Compound  Case  Method  Remark  Infrared intensity lost (per cell, as that of one line of the same height) [km/mol]
(101)-oriented alpha-cristobalite SiO2 with 4.9 Q3 Si-OH surface sites per nm²  loss peak (mostly the N-C stretch of CH3 bonded to N) in the infrared difference spectrum (after less before, reacting groups only, field normal to the surface, 20 cm-1 line width) of the step O-Hf(NEtMe)(OH)2* + H2O → O-Hf(OH)3* + HNEtMe (earlier: Hf(NEtMe)4 binds at O-H and loses NEtMe as HNEtMe, then H2O replaces the grafted group's NEtMe with OH, releasing HNEtMe (twice)), 1.6 nm² surface cell  r2SCAN+rVV10  not checked against measurements; the product may have lower forms  99
H/Si(110) (H-capped everywhere but the reacting site)  loss peak (mostly the Si-H stretch of SiH bonded to three Si) in the infrared difference spectrum (after less before, reacting groups only, field normal to the surface, 20 cm-1 line width) of the step Si2H6(g) → SiH3* + SiH3* (at two bonded surface atoms (bare Si and bare Ge)), 1.3 nm² surface cell  r2SCAN+rVV10  not checked against measurements; the product may have lower forms  11
a-InGaZnO4 with 6.9 surface OH sites per nm²  loss peak (mostly the O-H stretch of hydrogen-bonded OH bonded to Ga and In) in the infrared difference spectrum (after less before, reacting groups only, field normal to the surface, 20 cm-1 line width) of the step O-H* + MoO2Cl2 → O-MoO2Cl* + HCl, 1.2 nm² surface cell  r2SCAN+rVV10  not checked against measurements; one small patch, and a learned potential made the glass; the product may have lower forms  9.2
amorphous HfO2 with 6.7 OH per nm²  loss peak (mostly the O-H stretch of OH bonded to two Hf) in the infrared difference spectrum (after less before, reacting groups only, field normal to the surface, 20 cm-1 line width) of the step O-H* + MoO2Cl2 → O-MoO2Cl* + HCl, 1.2 nm² cell  r2SCAN+rVV10  not checked against measurements; one small patch, and a learned potential made the glass; the product may have lower forms  48
pristine Ru(0001)  loss peak (mostly the antisymmetric deformation of CH3 bonded to N) in the infrared difference spectrum (after less before, reacting groups only, field normal to the surface, 20 cm-1 line width) of the step NMe2* → NMe* + CH3* (earlier: NMe2 is adsorbed alone), 1.0 nm² surface cell  r2SCAN+rVV10  not checked against measurements; the product may have lower forms  4.2
hydroxyl-terminated α-Al2O3(0001) (15.3 μ-OH/nm²)  loss peak (mostly the O-H stretch of hydrogen-bonded OH bonded to two Al) in the infrared difference spectrum (after less before, reacting groups only, field normal to the surface, 20 cm-1 line width) of the step O-SiMe3* + Al2Me6 → O-Al2Me5* + SiMe4 (earlier: SiMe3(NMe2) binds at O-H and loses NMe2 as HNMe2), 1.4 nm² surface cell  r2SCAN+rVV10  not checked against measurements; the product may have lower forms  120
H-passivated Ge(001)-2×1  loss peak (mostly the symmetric Ge-H stretch of GeH2 bonded to two Ge) in the infrared difference spectrum (after less before, reacting groups only, field normal to the surface, 20 cm-1 line width) of the step H* + H* → H2(g) (with both atoms from the first of two neighbouring top atoms that aren't dimerised (GeH-H and GeH-H); each site atom also has an outer H), 2.6 nm² surface cell  r2SCAN+rVV10  not checked against measurements; the product may have lower forms  9.2
AlN(10-10) slab with a single H adsorbed on every top-layer N and a single NH2 on every top-layer Al  loss peak (mostly the antisymmetric N-H stretch of weakly hydrogen-bonded NH2 bonded to Al) in the infrared difference spectrum (after less before, reacting groups only, field normal to the surface, 20 cm-1 line width) of the step N-H* + HfCl4 → N-HfCl3* + HCl, 0.9 nm² surface cell  r2SCAN+rVV10  not checked against measurements; noisy force constants; the product may have lower forms  1.0